DFT results

crystal	space group	case	functional	remark	result
Bi12RuO20 (bismuth ruthenium oxide)	I23	-	DFT-r2SCAN	-	cell volume per atom 16.2 Å^3/atom
Sc2MnH6	Fm-3m	(110) surface	DFT-r2SCAN	-	specific surface energy 1.04 J/m2
La2Pd2O7	Fd-3m	temperature: 300, mass of: La, mass: 45.0	Boltzmann equation in r2SCAN, with La's mass set to 45	-	average lattice thermal conductivity at 300 K (BTE, r2SCAN) with the atomic mass of one element changed 10.61 W/m·K; lattice thermal conductivity along the most conductive direction at 300 K (BTE, r2SCAN, atomic mass of one element changed) 10.61 W/m·K; κ_lat along the lowest-conductivity axis (T = 300 K, BTE, r²SCAN, mass of one atomic species changed) 10.61 W/m·K; κ_lat anisotropy ratio (max/min) at 300 K from the r2SCAN phonon BTE with mass substitution on a single element 1.00; r2SCAN BTE isotope-pure κ_ph at T = 300 K, averaged over directions, with one element assigned a different mass 10.69 W/m·K; average phonon linewidth-to-frequency ratio at 300 K from the r2SCAN Boltzmann transport equation with the mass of one element modified 1.65 %
Zn3CrN4	Pmn21	(010) surface, no spin	DFT-r2SCAN	-	specific surface energy 1.04 J/m2
Cu2MgIn2S5 (copper magnesium indium sulfide)	C222_1	-	DFT-r2SCAN	-	ΔH_f -0.83 eV/atom
Y3C2	P-3m1	-	vdW-DF-cx	-	ΔH_f -0.38 eV/atom
CaZn11	I41/amd	-	DFT-r2SCAN	-	line resistivity at 8 nm linewidth and 300 K (square cross-section, r2SCAN with any spin-orbit coupling correction) 37.4 uOhm cm; Drude relaxation time at 300 K (r2SCAN, with any spin-orbit correction) 16.8 fs; Ziman resistivity ρ_e-ph at T = 77 K (r²SCAN plus SOC correction, if any) 2.69 uOhm cm; plasma frequency (r2SCAN, with any SOC correction) 4.33 eV; temperature coefficient of the phonon-limited resistivity at 300 K (r2SCAN, with any spin-orbit correction) 0.355 % per K; ratio of worst-direction to best-direction resistivity in r2SCAN, after any SOC correction 1.27
Zn3MnS4 (zinc manganese sulfide)	P3m1	-	DFT-r2SCAN	-	piezoelectric charge coefficient d_33 along the direction of its maximum 2.3 pC/N; maximum longitudinal piezoelectric stress coefficient 0.17 C/m²; maximum effective transverse piezoelectric coefficient e31,f 0.20 C/m²; d_h 0.6 pC/N; minimum principal strain per unit electric field along the polar axis -1.5 pC/N; largest shear component of the piezoelectric tensor d_ij 4.97 pC/N
CoV2Se4 (cobalt vanadium selenide)	C2/m	-	DFT-r2SCAN	-	calculated band gap E_g 0.12 eV
SrSbSe2F	P4/nmm	-	rev-vdW-DF2	-	density 5.30 g/cm³; E_hull (compound itself excluded from the hull) 5 meV per atom; density of states at the Fermi energy 0.01 per eV per atom
Cs2LiTaTe4	Fddd	-	DFT-HSE06	-	calculated band gap E_g 2.08 eV
Y5ScN6 (yttrium scandium nitride)	C2/m	-	DFT-HSE06	-	calculated smallest direct gap 1.56 eV; density 5.66 g/cm³; E_hull (compound itself excluded from the hull) 35 meV per atom
Ho(SH)S	P2_1/m	-	Boltzmann equation in the hybrid HSE06	-	HSE06 mean relative line width of the phonon modes at 300 K from the Peierls-Boltzmann equation 33.44 %
Pb5Zr2Ti3O15 (lead zirconium titanium oxide)	Pmm2	-	r2SCANh	without LO-TO splitting	maximum zone-center phonon frequency (no LO-TO splitting) 753 cm^-1
Lu3SbO7	Cmcm	-	DFT-r2SCAN	-	cell volume per atom 12.6 Å^3/atom
Fe13Ge2	C2/m	(31-1) surface	DFT-r2SCAN	-	specific surface energy 2.30 J/m2